Simulation summary

formula & symmetry & case & functional & remark & initial-state E$_{B}$(defective) − E$_{B}$(pristine) for Y 3d, averaged over 2 atoms 3.0 Å from the defect center [eV] & initial-state E$_{B}$(defective) − E$_{B}$(pristine) for Y 3d, averaged over 2 atoms 4.6 Å from the defect center [eV] & initial-state chemical shift of the yttrium 3d binding energy for one atom 5.2 Å from the centre of the defect, referenced to the perfect lattice [eV] \\
\hline
cubic Y2O3 & Ia-3 & Zr on Y's site next to a vacancy of Y, charge -2, on the Y site with 6 O at 2.28 Å and the Y site with 6 O at 2.25 to 2.33 Å & DFT (r2SCAN) & such values missed their lab check, which had only other elements & -0.58 & -0.81 & -0.80 \\